Computed values

r²SCAN+rVV10 gives a free-standing (100) film of 6 cation layers cut from monoclinic (P21/c) ZrO2 (with 2 × (O replaced by 2 F) on each face per 28 Å² cell) (remark: not checked against measurements) a surface stress along the cell's 5.23 Å edge (positive if tensile) of 5.23 N/m, a surface stress perpendicular to the cell's 5.23 Å edge (positive if tensile) of 1.98 N/m and a magnitude of the shear surface stress along the cell's 5.23 Å edge of 0.01 N/m.
scalar-relativistic r²SCAN gives a neutral F atom interacting with a neutral Co atom in vacuum (lowest state found, positive when the dipole vector (− to +) points toward Co) a dipole moment (0.9 Å apart) of -2.73 D, a dipole moment (1 Å apart) of -1.76 D, a dipole moment (1.1 Å apart) of -0.65 D, a dipole moment (1.2 Å apart) of 0.43 D, a dipole moment (1.3 Å apart) of 1.43 D and a dipole moment (1.4 Å apart) of 2.11 D.
HSE06-D3(BJ)//r²SCAN+rVV10 gives the reaction In(CH3)3(g) + H* → In(CH3)2* + CH4(g) (exchange with a surface group; the molecule's C atom bonds to the surface group's H atom, and the rest of the molecule stays on the surface) at a surface P atom on H-covered InP(001)-2×2 (one H on each dimer, 1.39 nm² cell) (remark: not checked against measurements; includes a rearrangement after desorption) a desorption energy of the gaseous product of -0.41 eV.
r²SCAN+rVV10 predicts that the reaction Si2Cl6 → SiCl3* + SiCl3* (dissociative adsorption; SiCl3 = trichlorosilyl) on bare β-Si3N4(0001) (in-plane supercell area of 1.50 nm²) has a highest occupied level of the slab (before the step, relative to vacuum) of -6.21 eV, a lowest unoccupied level of the slab (before the step, relative to vacuum) of -3.34 eV, a change in the cell's outward dipole (at the transition state, from the surface before the step) of 0.38 e Å and a Hirshfeld charge of the reacting N atom (at the transition state) of -0.35 e.
transition-state theory on ωB97M-V//r²SCAN+rVV10 predicts that the reaction Ru(dmbd)(CO)3 → Ru(dmbd)(CO)2* + CO (Ru(dmbd)(CO)3 = tricarbonyl(2,3-dimethylbutadiene)ruthenium) at a full inhibitor layer of bis(dimethylamino)dimethylsilane (bound by SiMe2(NMe2)2 + H* → SiC4H12N* + C2H7N; 2.1 per nm²) on amorphous SiO2 with 4.1 OH per 100 Å² of surface (supercell area 1.45 nm², p_gas = 10 Pa) (remark: not checked against measurements; one patch of a glass that a learned potential made; the slab has a lower form; with estimated vibrations) has a log10 of the rate constant of the reaction from the adsorbed state in s⁻¹ (250 °C) of -7.2.
RPBE//rev-vdW-DF2 gives the reaction Ru(CO)2* → Ru(CO)* + CO* on Ru(0001) precovered with 3.9 N per nm² (1.02 nm² cell) (remark: the barrier may be too high, as the path starts above the reactants' lowest state; the search may have missed a lower arrangement of the layer) an activation barrier from the adsorbed reactant of 0.79 eV, a reverse activation barrier from the separately adsorbed products of 0.52 eV and an energy of the transition state less that on the clean surface, both relative to the gas of 0.68 eV.
ωB97M-V/SMD//B3LYP-D4 with 12 explicit outer waters and a learned potential's vibrations gives the aqueous conversion of [Ta(C2H3O2)2(OH)3] (pentagonal bipyramidal, singlet, ligand bound by 4 carboxyl O) to [Ta(C2H3O2)(C2H4O2)(OH)4] (octahedral, singlet, ligand bound by 2 carboxyl O, protonated at carboxyl O) (balanced by liquid water; ligand, in any protonation state: acetate) (remark: not checked against measurements; unsure by about 10 kJ/mol) a standard Gibbs energy change at 25 °C of 3.0 kJ/mol.
r2SCAN meta-GGA predicts that P-4m2 Si3Ge doped with 1.5×10²¹ cm⁻³ Te (12.5% of the Ge sites) (ordered alloy supercell, periodic charge-neutral doping, pristine r2SCAN lattice constants, SOC not included) (remark: the same calculation in HSE06 missed its lab check) has a calculated change in the band gap (undoped host with as many electrons in jellium) of -0.017 eV.
r²SCAN+rVV10 predicts that the reaction Si-H + NH3 → Si-NH2 + H2 of one molecule with one Si-H bond in amorphous SiCN:H dielectric whose H atomic fraction is 39% (represented by Si36N22C28H54) (at one 1.47 Å bond picked as typical, with the attacked Si bonded to 1 H and 3 N, and the leaving H to 1 Si, at the transition state) (remark: the glass is a bond-switching model) has a Bader charge of the attacked Si of 3.04 e, a Bader charge of the leaving H of -0.47 e, a Bader charge of the molecule's N of -1.47 e and a Bader charge of the transferred H of 0.34 e.
ωB97M-V//ωB97X-D3(BJ) predicts that F atom loss from gas-phase MoOF⁻ to give MoO⁻ (remark: not checked against measurements; a ground state's spin is unsure) has a dissociation energy at 0 K of 6.21 eV.
r²SCAN+rVV10 predicts that Au adatom on a free-standing 1T-ZrS2 monolayer containing a single top-layer S vacancy (as-landed position, atom supplied from below) (remark: the spin state depends on the k-mesh) has a Hirshfeld moment of Au of 0.00 μB and a net spin moment of 1 μB.
scalar-relativistic LDA predicts that a neutral Os atom interacting with a neutral Au atom in vacuum (lowest electronic state found, relative to the separated-atom limit) (remark: not checked against measurements; lacks spin-orbit coupling, which matters here) has an interaction energy (1.2 Å apart) of 122.4 eV, an interaction energy (1.3 Å apart) of 76.14 eV, an interaction energy (1.4 Å apart) of 47.20 eV, an interaction energy (1.5 Å apart) of 28.87 eV, an interaction energy (1.6 Å apart) of 17.10 eV and an interaction energy (1.8 Å apart) of 4.576 eV.